Computed values

AgAsO<sub>3</sub> (#15), applied [100]–[010] shear of +5.4% | DFT (PBE) | average nearest-neighbour interatomic distance: 1.808 Å | smallest first-neighbour distance of oxygen: 1.665 Å | d<sub>max</sub> from O to its first coordination shell: 1.812 Å
CdHgSeTe (#25), applied [001]–[010] shear of +3.6% | DFT (r2SCAN) | average nearest-neighbour interatomic distance: 2.720 Å | smallest first-neighbour distance of cadmium: 2.681 Å | d<sub>max</sub> from Cd to its first coordination shell: 2.822 Å